DFT results

Crystal  System  Method  Au–Si nearest-neighbour bond length for charge +1 [Å]  Au–Si nearest-neighbour bond length for charge 0 [Å]
zinc-blende GeSi  interstitial Au atom  DD-RSH-CAM  2.44  2.45